First-principles data

DFT-HSE06 gives Al3ZnAg4Ca2 in P-4m2 a DOS within ~0.4 eV of EF of 0.398 states/eV per atom. DFT-HSE06 predicts that Hg3Cd4Se3Te4 in Cm has a theoretical widest gap in the density of states around EF of 0.348 eV and a theoretical HOMO-LUMO gap of 0.348 eV. DFT-r2SCAN gives S_As in ordered RbSr0.5Ca0.5As in P-4m2 (1 in 8) a lattice parameter a of 5.362 Å, a c of 7.944 Å, a mean dopant–neighbour distance over the 4 closest atoms of 2.933 Å and a relative change in volume per atom of 1.906 %. DFT-PBEsol gives BaAg2VS4 in I222 a lattice parameter a of 6.445 Å, a lattice parameter b of 7.007 Å, a c of 7.962 Å, a ρ of 4.916 g/cm3, an avg. NN distance rNN of 2.398 Å and an average distance from S to its 3 nearest neighbors of 2.468 Å. DFT-PBEsol predicts that V_O^{×} (next to 2 Al) in AlCa2O4 in I4/mmm (35-atom cell, from the pure elements) has an E_form of -0.24 eV. DFT-r2SCAN predicts that V_Pt^{×} in Pt2Sc2Mg in P4/mbm (30-atom cell, from the pure elements) has an E_form of 2.42 eV. DFT-r2SCAN gives a (110) slab of Zn2RhTi3 in P4mm (8.8 Å film) a work function of 4.52 eV. MS1 predicts that bcc chromium has a DOS within ~0.2 eV of EF of 0.587 states/eV per atom and a Fermi velocity averaged over the Fermi surface of 5.964 10⁵ m/s. DFT-r2SCAN predicts that a (100) thin film of Cu5NiPt4 (about 13 Å thick (on the ordered crystal's own axes), with Ru for the outermost Cu) has a DOS within ~0.2 eV of EF of 0.698 states/eV per atom, a spin polarization P close to the Fermi level of -23.42 % and a maximum local spin moment of 2.163 μ_B. DFT-r2SCAN gives Mg_i^{×} in Cd4Mg2S5Se in Cm (36-atom cell) a theoretical HOMO-LUMO gap of 0.000 eV. EAM (force field) predicts that Ti3TaMo8 in Immm has a B0 of 211 GPa. r²SCAN+SOC predicts that AgAu3La4 in Pm has a DOS within ~0.4 eV of EF of 0.822 states/eV per atom. r²SCAN+SOC predicts that Cd substituting for In in YScInAl in P4mm (1 in 8) has a DOS within ~0.4 eV of EF of 0.553 states/eV per atom. DFT-r2SCAN predicts that a (100) slab of Ag3PSe4 in Pmn21 (7.8 Å film) has a CBM depth below vacuum of 3.88 eV. DFT-r2SCAN gives NiGaSnSiO6 in R3 a formation enthalpy of -1.82 eV atom⁻¹. DFT-HSE06 gives Au3Ag5O8 in P-1 (remark: doubtful: it includes the strain energy of another functional's geometry) a ΔE_mix vs. C2/c AuO and C2/c AgO of 6.244 meV per atom. HISS predicts that a (10-11) slab of Sn4ZnCo2 in R-3m (7.2 Å film) has a theoretical bandgap of 0.00 eV. SCAN+rVV10 predicts that Zn substituting for In (6-fold site) in In3S4 in I41/amd (1 in 12) (remark: doubtful: it includes the strain energy of another functional's geometry) has a substitution energy E_sub of -0.62 eV. DFT-PBEsol predicts that ordered Zr1.5Ti0.5V3Ir in R3m has a DOS within ~0.4 eV of EF of 0.866 states/eV per atom, an isotropic shear modulus μ (Hill approximation) of 72.19 GPa, an E_Hill of 192.6 GPa, an ω_max(Γ) of the simulation cell of 362.9 cm⁻¹, a ΔE_mix vs. R-3m Zr2V3Ir and R-3m Ti2V3Ir of 5.926 meV per atom and a ν (Hill average) of 0.334. HISS+SOC predicts that a (100) slab of ordered In0.2Al0.8Sb in I-4 (14.8 Å film) has a theoretical bandgap of 0.74 eV. DFT-r2SCAN predicts that a (110) slab of RuWGe2 in Fm-3m (4.3 Å film) has a surface energy σ of 0.92 J/m^2. DFT-r2SCAN predicts that AlGa4N2As3 in R3m (remark: doubtful: it includes the strain energy of another functional's geometry) has a formation enthalpy of -0.31 eV atom⁻¹. r²SCAN+D3(BJ) predicts that Cl substituting for Se (site 3 of 4) in InGa3Se4 in Imm2 (1 in 16) has a lattice parameter a of 3.817 Å, a lattice parameter b of 32.58 Å, a c of 6.595 Å, a mean dopant–neighbour distance over the 3 closest atoms of 2.672 Å and a relative change in volume per atom of -0.190 %. DFT-r2SCAN gives ordered W0.75Mo0.25C in Imm2 a lattice parameter a of 2.914 Å, a lattice parameter b of 11.32 Å, a c of 5.041 Å, a ρ of 13.88 g/cm3, an avg. NN distance rNN of 2.194 Å and a separation of the closest pair of atoms of 2.190 Å. DFT-HSE06 gives Fe2CoSe4 in C2/m a theoretical bandgap of 0.00 eV. PET-OMAD-S (machine-learned potential) predicts that a (010) slab of Zn2ZrSc in Cmcm (14.0 Å film) has a surface energy σ of 1.53 J/m^2. PET-OMat-S (machine-learned potential) predicts that Cu7Ag2 in P-31m has an isotropic shear modulus μ (Hill approximation) of 35.05 GPa, an E_Hill of 96.19 GPa, a c11 of 184.8 GPa, a c12 of 104.0 GPa, a c13 of 86.94 GPa and a c33 of 201.8 GPa. DFT-r2SCAN predicts that a (11-20) slab of CoRh3Ru3 in R3m (4.0 Å film) (remark: doubtful) has a total magnetic moment per atom of 0.38 μ_B/atom. r²SCAN+rVV10 gives CoBaP2O7 in P-1 a maximum local spin moment of 2.632 μ_B. DFT-r2SCAN gives As_O (4-fold site) in GdFeO3-type VYO3 (1 in 24) a net spin magnetisation per cell of 15 μ_B and a maximum local spin moment of 1.602 μ_B. DFT-r2SCAN gives In substituting for Ga in Ca5GaGe2 in I4/mcm (1 in 4) a substitution energy E_sub of -0.32 eV. PET-OMat-S (machine-learned potential) predicts that In2SnBr2I2 in C2/m (remark: without LO-TO splitting) has a highest optical phonon frequency at Γ of 112 cm⁻¹.